First-principles data

* bare Ru(0001), reaction Ru(EtCp)2 → C14H17Ru* + H* (by C-H scission; Ru(EtCp)2 = bis(ethylcyclopentadienyl)ruthenium) at a full inhibitor layer of methoxytrimethylsilane (bound by SiMe3(OMe) → SiC4H11O* + ½ H2; 2.5 per nm²), 1.57 nm² cell: rev-vdW-DF2//r2SCAN+rVV10 (remark: not checked against measurements; an unconfirmed saddle) transition-state energy (relative to the separated reactants) 0.89 eV, activation barrier (from the adsorbed state) 1.49 eV, shift of the transition-state energy by the inhibitor (inhibited less uninhibited surface, each at its best site) 2.73 eV
* amorphous SiOCN (hydrogen content 11 at.%, cell composition Si40O40N18C10H14), reaction Si-N + NH3 → Si-NH2 + H-N of one molecule with one Si-N bond, 3-bond average, typical sites: r2SCAN+rVV10 (remark: barely checked against measurements; the glass is a bond-switching model; probably about 0.2 eV too low, to judge by coupled cluster on molecules; at some sites the attacked bond doesn't fully break; at some sites a higher saddle may lie on the way) transition-state energy (relative to the free gas and the empty glass) 2.77 eV
* NH2/NH-terminated amorphous Si3N4 (4.3 NH2/nm², 4.3 NH/nm²), reaction Ru(dmbd)(CO)3 → RuC9H10O3(NH2)* (in which the surface's Si-N bond parts, with what it took from the surface in brackets; Ru(dmbd)(CO)3 = tricarbonyl(2,3-dimethylbutadiene)ruthenium) at a full inhibitor layer of acetylacetone (enol) (bound by Hacac + NH2* → C5H7O2* + NH3; 3.4 per nm²), 1.16 nm² supercell: r2SCAN+rVV10 (remark: not checked against measurements; from a constrained structure, not a true saddle; its edge-sharing tetrahedra may be unusually reactive; one patch of a glass that a learned potential made; other bonds change too; the slab has a lower form) transition-state energy (relative to the separated reactants) 3.36 eV, activation barrier (from the adsorbed state) 3.95 eV, shift of the transition-state energy by the inhibitor (inhibited less uninhibited surface, each at its best site) 2.36 eV
* amorphous SiO2 with 4.1×10¹⁴ OH/cm², reaction Mo(CO)6 → Mo(CO)5* + CO at a full inhibitor layer of HCOOH (bound by HCOOH + OH* → CHO2* + H2O; 4.1 per nm²), 1.45 nm² supercell: rev-vdW-DF2//r2SCAN+rVV10 (remark: not checked against measurements; an unconfirmed saddle; one patch of a glass that a learned potential made; the slab has a lower form) transition-state energy (relative to the separated reactants) 1.06 eV, activation barrier (from the adsorbed state) 1.50 eV, shift of the transition-state energy by the inhibitor (inhibited less uninhibited surface, each at its best site) 0.54 eV
* clean (110) facet of W, reaction Ta(NMe2)5 → Ta(NMe2)4* + NMe2* (Ta(NMe2)5 = pentakis(dimethylamido)tantalum), 1.13 nm² supercell: RPBE//r2SCAN+rVV10 (remark: r2SCAN+rVV10 missed its lab check on barriers) transition-state energy (relative to the separated reactants) 1.65 eV
* organosilicate glass (SiCOH) with two methyl groups to three Si (modelled as Si27C18O45H54), reaction Si-CH3 + H2S → Si-SH + CH4 of one molecule with one Si-CH3 bond, at one 1.83 Å bond picked for a low transition state, with the attacked Si bonded to 3 O and 1 C, and the leaving C to 3 H and 1 Si at angles of 111°, 111° and 111° to the bond: PBE0-D3(BJ) on r2SCAN+rVV10 geometries (remark: barely checked against measurements; the glass is a bond-switching model; probably about 0.2 eV too low, to judge by coupled cluster on molecules) transition-state energy (relative to the free gas and the empty glass) 2.04 eV, activation barrier (from the molecule's lowest state beside the bond) 2.24 eV
* clean (110) facet of Mo, reaction Ru(tmm)(CO)3 → Ru(tmm)(CO)2* + CO* (Ru(tmm)(CO)3 = tricarbonyl(trimethylenemethane)ruthenium) at a full inhibitor layer of aniline (bound by aniline → C6H6N* + ½ H2; 2.6 per nm²), 1.54 nm² supercell: r2SCAN+rVV10 (remark: not checked against measurements; from a constrained structure, not a true saddle; the inhibitors move aside, over an unknown barrier; the top may be a constrained point on the way into the layer) transition-state energy (relative to the separated reactants) 0.60 eV, activation barrier (from the adsorbed state) 1.14 eV, shift of the transition-state energy by the inhibitor (inhibited less uninhibited surface, each at its best site) 5.95 eV
* amorphous CaMgSi2O6 network, reaction Si-O + H2O → Si-OH + H-O of one molecule with one Si-O bond, one reaction site chosen for a low transition state: 1.61 Å bond, attacked Si 4-fold coordinated by O, leaving O linked to 1 Si and 3 Ca, making angles of 94°, 105° and 136° with the bond: PBE0-D3(BJ) on r2SCAN+rVV10 geometries (remark: barely checked against measurements; a learned potential made the glass; other bonds change too; probably about 0.2 eV too low, to judge by coupled cluster on molecules; the search is unsure in glasses with a metal; the highest of 2 saddles; the attacked bond doesn't fully break) transition-state energy (relative to the free gas and the empty glass) 0.23 eV